DFT results

metal-ferroelectric-metal stack of (001)-oriented Pca2_1 Hf0.5Zr0.5O2 and Si-terminated CoSi2(001) at zero bias, 8 cation planes thick, ordered alloy, fluorite-type CoSi2 strained to fit the film, abrupt single-domain model, polarization counted from cubic fluorite, with 1 O added for each outermost cation at its top interface, at the bottom electrode / TASK on r²SCAN+rVV10 geometries (remark: the same calculation in r2SCAN+rVV10 missed its lab check; the electrode is strained by up to 5.1%; an electrode reconstructed; includes any change in the interface's bonding) / change in the electron barrier on polarization switching (pointing away from the electrode minus toward it) -0.08 eV
bare Al(111) substrate, ordered monolayer of the carboxylic acid C13H26O2 (R-COOH → RCOO* + ½ H2, R = dodecyl), 3.63 molecules per nm², 1 per cell / r²SCAN+rVV10 on rev-vdW-DF2 geometries (remark: not checked against measurements; a thicker slab binds a little more weakly) / reaction energy per molecule (from the uncoated surface and the gas, negative if favourable) -2.69 eV
CH3CH2CH* → CH3CH2C* + H* over the clean Al-terminated D023-ZrAl3(110) surface / RPBE//rev-vdW-DF2 / activation barrier from the adsorbed reactant 1.33 eV
pyridine adsorbed on fluorinated wurtzite ZnO(0001), with 5.6 bridging F per nm², coverage 0.92 per nm², intact / r²SCAN+rVV10 (remark: the slab has an unscreened polarization field; a bond of the surface opens) / deformation energy of the surface 0.37 eV / deformation energy of the adsorbate 0.02 eV / interaction energy of the deformed adsorbate and surface -1.96 eV / nonlocal dispersion term of the adsorption energy -0.34 eV
θ-Al2O3 in C2/m, No. 12, Al-site Si, on the Al site with 4 O neighbours at a mean 1.77 Å, net spin 1 μB at charge 0 and 0 μB at charge -1 / HISS (remark: one charge is never the lowest (negative U)) / mass-weighted displacement ΔQ between the charge states (0/-1) 1.70 amu^½ Å / largest displacement of an atom between the charge states (0/-1) 0.15 Å
amorphous HfO2 surface with 6.7 OH groups per nm², band of the bend of OH bonded to two Hf (mixed with the Hf-O stretch of OH bonded to two Hf; symmetric Hf-O stretch of OH bonded to two Hf; the 6th highest in wavenumber of 7 such; one mode per cell) at the reacting site after the step O-HfCl3* + H2O → O-HfCl2(OH)* + HCl (earlier: HfCl4 binds at O-H and loses Cl as HCl), 1.2 nm² cell / r²SCAN+rVV10 (remark: one small patch, and a learned potential made the glass; the product may have lower forms) / share of the named motion in the band 45 %
a single Al adatom on Nb(110) / r²SCAN+rVV10 / distance to the nearest Nb atom (at the easiest hop's saddle) 2.62 Å / height above the clean surface's outermost atom (at the easiest hop's saddle) 2.01 Å / Bader charge (at the easiest hop's saddle) -0.01 e / magnitude of its Hirshfeld spin moment (at the easiest hop's saddle) 0.00 μB
H dissociation step SiH3N(C(CH3)(NCH(CH3)2))(CH(CH3)2)(ad) → SiH2N(C(CH3)(NCH(CH3)2))(CH(CH3)2)(ad) + H(ad) on the Co/Si-terminated CoSi2(110) slab / harmonic transition-state theory on RPBE//rev-vdW-DF2 (remark: it probably has a faster way to split) / log10 of the backward rate constant in s⁻¹ (300 °C, per site at unit coverages) 0.1 / log10 of the reaction probability per collision from the gas (300 °C) -21.1